DFT results

| formula | space group | theory | energy of the lowest direct exciton by G0W0 and the Bethe-Salpeter equation [eV] | calculated binding energy of the exciton that the optical gap counts [eV] |
|---|---|---|---|---|
| scheelite-type HfGeO4 | - | G0W0 with the Bethe-Salpeter equation (from r2SCAN) | 6.42 | 0.60 |
| cubic BaF2 | Fm-3m | G0W0 with the Bethe-Salpeter equation (from r2SCAN) | 9.27 | 1.29 |